crystal  space group  system  theory  mean atomic volume [Å^3/atom]
NiPtSi₄Ti₂  No. 6  (001) in-plane biaxial strain of +0.8%  PBE  15